hybrid DFT (HSE06) gives rhombohedral MgLa2HfO6 [R-3] (remark: doubtful) a conduction-band effective mass of 1.51 m_0.